PET-OMat-S (machine-learned potential) run on YAsGa4Al2N8 (I-4m2) finished: formation energy = -0.6 eV atom⁻¹
MACE-MPA-0 (machine-learned potential) run on MnPtAgAl (No. 216) finished: formation energy = -0.4 eV atom⁻¹
LDA run on Ga2Al3Sb4As (No. 160) (remark: doubtful: it includes the strain energy of another functional's geometry) finished: formation energy = -0.2 eV atom⁻¹
rev-vdW-DF2 run on Hf2Si6C5Ge3 (No. 156) finished: formation energy = 0.1 eV atom⁻¹